Crystal & Symmetry & Case & Functional & Result \\
\hline
YFeIrSi₂ & I-4m2 & Mn dopant on a Fe site (Mn(Fe)), on 1 of 5 sublattice sites & MACE-MPA-0 (machine-learned potential) & substitutional energy 0.1 eV \\
Hg₄Mg₆S₂TeSe₇ & Pm & - & r2SCANh & calculated bandgap 0.6 eV \\